| Compound | System | Method | Result |
|---|---|---|---|
| gaseous C3H6⁺ | doublet, cation of: propene | ωB97X-D3(BJ) | Hirshfeld charge on the CH2 group 0.42 e; Hirshfeld charge on the CH group 0.29 e; Hirshfeld charge on the CH3 group 0.30 e; Hirshfeld spin population on the CH2 group 0.55; Hirshfeld spin population on the CH group 0.33; Hirshfeld spin population on the CH3 group 0.13 |
| gaseous CH2SiH3⁻ | singlet, anion of: silylmethyl radical | ωB97X-D3(BJ) | Hirshfeld charge on the CH2 group -0.63 e; Hirshfeld charge on the SiH3 group -0.37 e |